Simulation summary

Within r²SCAN with HSE06 band edges, boron incorporated on the zirconium sublattice in t-ZrO₂ (remark: the host's gap may be too narrow; the carriers probably lie mostly on the host's atoms; this method missed its lab check) is found to have a (3+/−) transition level above the valence band of 1.62 eV and a (3+/−) transition level below the conduction band of 4.09 eV.

Within DD-r²SCAN, the complex formed by an oxygen vacancy defect and silicon incorporated on the hafnium sublattice in baddeleyite-type HfO₂ (most favourable atomic arrangement for each defect charge) (remark: not checked against measurements) is found to have a (0/−) acceptor level above the valence band of 4.95 eV, a rate of change with pressure of ET − EV for the (0/-1) level of 13 meV/GPa and a linear pressure coefficient of E_CBM − ε(0/-1) of -5 meV/GPa.

Arsenic incorporated on the cadmium sublattice in hexagonal CdS was studied in HSE (remark: a charge may not be stable), where its (3+/2+) triple donor level above the valence band equals 0.32 eV, its (3+/2+) triple donor level below the conduction band equals 1.91 eV, its (2+/+) double donor level above the valence band equals 0.33 eV and its (2+/+) double donor level below the conduction band equals 1.89 eV.

Within r²SCAN with HSE06 band edges, hydrogen incorporated on the arsenic sublattice in zinc-blende AlAs [F4̄3m] is found to have a (2+/0) transition level above the valence band of 0.91 eV and a (2+/0) transition level below the conduction band of 1.18 eV.

An interstitial copper atom in B-Ta₂O₅ [C2/c] was studied in G0W0@r²SCAN + r²SCAN relaxation energies (remark: a lower state may be missing; less sure for a partly filled d or f shell; the host's gap is unsure; not converged with the cell's size; not checked against measurements), where its (2+/+) double donor level above the valence band equals 2.88 eV.

Within r²SCAN with HSE06 band edges, Fe on Sc's site in ScAl7N8 [Cm] (an ordered alloy) (remark: less sure for a partly filled d or f shell; a charge may not be stable; an unsure finite-size correction; the carriers may be the host's own; the host's gap may be too narrow; this method missed its lab check) is found to have a (3+/2+) triple donor level above the valence band of 0.27 eV and a (3+/2+) triple donor level below the conduction band of 5.08 eV.

substrate-free 1L 2H-MoSe₂ with one Na adatom was studied in rev-vdW-DF2 (remark: depends on the cell's size; such values missed their lab check), where its (+/0) donor level above the valence band equals 1.11 eV, its (+/0) donor level below the conduction band equals 0.38 eV and its (+1/0) transition level referenced to vacuum equals -4.42 eV.

The complex formed by an interstitial hydrogen atom and phosphorus incorporated on the silicon sublattice in 4H-SiC [P6₃mc] (at a hexagonal (h) Si lattice site, total spin moment 0 μB in the +2 charge state and 1 μB in the +1 charge state, a metastable rather than ground state in the +2 charge state) was studied in DD-r²SCAN (remark: one charge is never the lowest (negative U); the pair isn't bound at some charges), where its (2+/+) double donor level above the valence band equals 1.68 eV and its (2+/+) double donor level below the conduction band equals 1.82 eV.

Within r²SCAN+rVV10 with HSE06 band edges, Cd on W's site in 2H-WS2 [P63/mmc] is found to have a (0/−) acceptor level above the valence band of 0.40 eV, a (0/−) acceptor level below the conduction band of 1.18 eV, a (−/2−) double acceptor level above the valence band of 1.09 eV and a (−/2−) double acceptor level below the conduction band of 0.49 eV.

Within DD-RSH-CAM, sulfur incorporated on the carbon sublattice in B₄C [Cm] (at the 2a Wyckoff position with 6 B nearest neighbours, average distance 1.74 Å) (remark: a charge may not be stable) is found to have a (0/−) acceptor level above the valence band of 3.12 eV, a (0/−) acceptor level below the conduction band of 0.90 eV, a (−/2−) double acceptor level above the valence band of 3.32 eV and a (−/2−) double acceptor level below the conduction band of 0.70 eV.

Arsenic incorporated on the niobium sublattice in ζ-Nb₂O₅ was studied in HSE (remark: the carriers may be the host's own; a charge may not be stable; the host's gap is unsure), where its (4+/0) transition level above the valence band equals 1.17 eV and its (4+/0) transition level below the conduction band equals 3.00 eV.

As_Sn in free-standing monolayer 1T-SnS₂ was studied in dielectric-dependent range-separated hybrid r²SCAN (remark: such values missed their lab check), where its (+/0) donor level above the valence band equals 1.42 eV, its (+/0) donor level below the conduction band equals 2.17 eV, its (+1/0) transition level referenced to vacuum equals -6.61 eV, its (0/−) acceptor level above the valence band equals 2.13 eV, its (0/−) acceptor level below the conduction band equals 1.46 eV and its (0/-1) transition level referenced to vacuum equals -5.90 eV.

Manganese incorporated on the boron sublattice in h-BN was studied in r²SCAN+rVV10 with HSE06 band edges (remark: less sure for a partly filled d or f shell; a charge may not be stable; the host's gap may be too narrow; this method missed its lab check), where its (−/2−) double acceptor level above the valence band equals 5.38 eV and its (−/2−) double acceptor level below the conduction band equals 0.14 eV.

Within G0W0@r²SCAN + r²SCAN relaxation energies, boron incorporated on the nitrogen sublattice in Si₂CN₄ [Aea2] (substitutional site 8b, coordination number 1 with C ligands, mean bond length at the site 1.21 Å) (remark: the host's gap may be too narrow; not converged with the cell's size; not checked against measurements) is found to have a (2+/+) double donor level above the valence band of 1.95 eV.

Germanium incorporated on the tellurium sublattice in alpha-TeO₂ was studied in HSE (remark: the host's gap may be too narrow), where its (0/2−) transition level above the valence band equals 2.71 eV and its (0/2−) transition level below the conduction band equals 1.50 eV.

Within DD-RSH-CAM, Zn on Ge's site in GeSi3 [P-4m2] (an ordered alloy) (remark: may be too deep; this method missed its lab check) is found to have a (0/−) acceptor level above the valence band of 0.29 eV and a (0/−) acceptor level below the conduction band of 0.61 eV.

Si on Hf's site in HfZrO4 [Cmmm] was studied in DD-RSH-CAM (remark: the carriers may be the host's own; a charge may not be stable), where its (0/2−) transition level above the valence band equals 5.62 eV and its (0/2−) transition level below the conduction band equals 0.83 eV.

O interstitial in amorphous Ga-Zn-O (Ga:Zn = 1:1) (at a site where it rests at charge 0 as a peroxide ion, with O bonded to Zn at 2.10 Å, Ga at 2.25 Å, Ga at 2.27 Å, Zn at 2.34 Å, and O bonded to Zn at 1.98 Å, Zn at 2.06 Å, Zn at 2.06 Å) was studied in r²SCAN (remark: a learned potential made the glass; not checked against measurements, and a related check on crystals missed; one site in one model), where its (0/2−) transition level above the valence band equals 0.52 eV.

Within r²SCAN+rVV10 with spin–orbit coupling, interstitial Co inside the layer in free-standing monolayer 1T-PtSe2 (remark: such values missed their lab check) is found to have a (0/−) acceptor level above the valence band of 1.03 eV, a (0/−) acceptor level below the conduction band of 0.37 eV and a (0/-1) transition level referenced to vacuum of -4.72 eV.

Experiment gives Si (Fd-3m) a defect level above the valence band of 70 meV (for Pt, double donor, ++/+, approximate). Substitutional platinum in Si-I (most favourable atomic arrangement for each defect charge) was studied in r²SCAN (remark: one charge would lose its carrier to a band), where its (2+/+) double donor level above the valence band equals -0.05 eV, its rate of change with pressure of ET − EV for the (+2/+1) level equals -3 meV/GPa and its linear pressure coefficient of E_CBM − ε(+2/+1) equals -14 meV/GPa.

Within dielectric-dependent range-separated hybrid r²SCAN, the Mo interstitial defect inside an unsupported 2H-MoS₂ monolayer with 2% in-plane biaxial compressive strain (remark: the same atoms are lower as another defect; such values missed their lab check) is found to have a (+/0) donor level above the valence band of 0.55 eV, a (+/0) donor level below the conduction band of 2.46 eV, a (+1/0) transition level referenced to vacuum of -6.02 eV, a (0/−) acceptor level above the valence band of 2.56 eV, a (0/−) acceptor level below the conduction band of 0.45 eV and a (0/-1) transition level referenced to vacuum of -4.01 eV.

interstitial Se inside the layer of free-standing monolayer InSe was studied in dielectric-dependent range-separated hybrid r²SCAN (remark: the defect holds the carrier little better than the perfect sheet does; a charge is only barely stable; such values missed their lab check), where its (2+/+) double donor level above the valence band equals 0.33 eV, its (2+/+) double donor level below the conduction band equals 2.85 eV and its (+2/+1) transition level referenced to vacuum equals -6.62 eV.

Ni interstitial in a-Si₃N₄ (mean over the most stable site of each cell) was studied in DD-PBE0 on r²SCAN geometries (remark: not checked against measurements; a learned potential made the glass; the guest binds to a flaw of the glass in some cells), where its (2+/+) double donor level above the valence band equals 1.55 eV and its (+/0) donor level above the valence band equals 2.58 eV.

Ga substituting for Se in free-standing monolayer 2H-WSe₂ was studied in rev-vdW-DF2 (remark: such values missed their lab check), where its (+/0) donor level above the valence band equals 0.66 eV, its (+/0) donor level below the conduction band equals 0.94 eV, its (+1/0) transition level referenced to vacuum equals -4.65 eV, its (0/−) acceptor level above the valence band equals 0.76 eV, its (0/−) acceptor level below the conduction band equals 0.84 eV and its (0/-1) transition level referenced to vacuum equals -4.55 eV.

Within HSE, Re on Sn's site in α-SnO [P4/nmm] (remark: an unsure finite-size correction; spin-orbit coupling matters here, and is left out; less sure for a partly filled d or f shell; a charge may not be stable; this method missed its lab check) is found to have a (+/0) donor level above the valence band of 0.09 eV and a (+/0) donor level below the conduction band of 0.25 eV.

The complex formed by an interstitial hydrogen atom and an interstitial hydrogen atom in Cu₂O [Pn3̄m] (most favourable atomic arrangement for each defect charge) was studied in HSEsol (remark: not checked against measurements), where its (+/0) donor level above the valence band equals 0.26 eV, its rate of change with pressure of ET − EV for the (+1/0) level equals -18 meV/GPa and its linear pressure coefficient of E_CBM − ε(+1/0) equals 41 meV/GPa.

An aluminum vacancy defect in sapphire (Al₂O₃) (net magnetization 1 μB (q = -2), 0 μB (q = -3)) was studied in r²SCAN (remark: less sure for a partly filled level; this method missed its lab check), where its (2−/3−) triple acceptor level above the valence band equals 1.28 eV and its (2−/3−) triple acceptor level below the conduction band equals 5.87 eV.

Within HSE, an interstitial phosphorus atom in cubic Sc₂O₃ (remark: a lower state may be missing; the guest may have taken a host atom's site; the host's gap may be too narrow; this method missed its lab check) is found to have a (−/3−) transition level above the valence band of 4.63 eV and a (−/3−) transition level below the conduction band of 1.08 eV.

Within HSE, interstitial Fe in β-Si3N4 [P63/m] (net spin 4 μB at charge +2 and 3 μB at charge +1) is found to have a (2+/+) double donor level above the valence band of 1.45 eV and a (2+/+) double donor level below the conduction band of 4.32 eV.

Within HSE, As on Mo's site in 2H-MoTe2 [P63/mmc] (remark: this method missed its lab check) is found to have a (+/0) donor level above the valence band of 0.17 eV, a (+/0) donor level below the conduction band of 1.04 eV, a (0/−) acceptor level above the valence band of 0.65 eV and a (0/−) acceptor level below the conduction band of 0.56 eV.

an extra La atom in organosilicate glass (SiCOH) with two methyl groups to three Si (mean over cells' lowest sites) was studied in PBEsol on r²SCAN geometries (remark: not checked against measurements; the glass is a bond-switching model), where its (2+/+) double donor level above the valence band equals 1.22 eV and its (+/0) donor level above the valence band equals 4.68 eV.

Within DD-RSH-CAM, phosphorus incorporated on the silicon sublattice in zinc-blende GeSi (remark: a less sure level; this method missed its lab check) is found to have a (+/0) donor level above the valence band of 1.00 eV and a (+/0) donor level below the conduction band of 0.00 eV.